Computed values

- Cu₃Si₂(0001) surface (R3̄m), 9.8 Å film: AM05 vacuum work function 5.0 eV
- YPd₄P₂ (P4₂/mnm), neutral point defect V_Pd, 28-atom cell, from the pure elements: PET-OMat-S (machine-learned potential) E_f 1.0 eV
- LaPbSbO6 (P312), neutral O vacancy, 27-atom cell: r2SCANh computed widest band gap in the vicinity of the Fermi level 2.798 eV, computed highest occupied to lowest unoccupied eigenvalue gap 2.798 eV
- Pd₂AgSn (P4/mmm), neutral point defect Heᵢ, 32-atom cell: DFT-PBEsol mean density of states in a window of roughly ±0.4 eV centred on EF 0.450 states/eV per atom